First-principles data

| Formula | Space group | Functional | Remark | Enthalpy of formation [eV per atom] |
|---|---|---|---|---|
| calcium arsenide | P3̄m1, no. 164 | BEEF-vdW | doubtful: it relaxed to a cell whose proportions differ from the given one's by over 8% | -1.15 |